r²SCAN ΔSCF on r²SCAN+rVV10 geometries run on bare Si(100) in the p(2×2) buckled-dimer reconstruction, N atom (bonded to 2 C and Si, and to Si of the surface) of intact adsorbed SiMe3(NMe2), surface coverage 0.85 nm⁻² (remark: not checked against measurements) finished: N 1s CLS (reference: N bonded to 2 C and 1 Si in gaseous TMSDMA) = 1.71 eV, ΔBE_initial(N 1s) vs. N bonded to 2 C and Si in SiMe3(NMe2)(g) = 3.90 eV, N 1s binding energy shift due to final-state screening (reference: nitrogen attached to 2 C and one Si in an isolated SiMe3(NMe2) molecule) = -2.19 eV
PBEsol run on C_N in the TiN(001)/m-HfO2(010)/TiN(001) stack with 3.7 excess O per nm², outermost electrode layer at interface 1, site coordinated by 5 Ti, 9.4×10¹³ cm⁻² (remark: one site in one model) finished: Bader charge of the C atom = -1.62 e